formula & case & theory & maximum C-Fe-H angle [deg] & angle at Fe between the Cp ring center and H [deg] \\
\hline
gaseous FeCpH(CO)2 & name: dicarbonyl(cyclopentadienyl)hydridoiron & ωB97X-D3(BJ) & 84 & 121 \\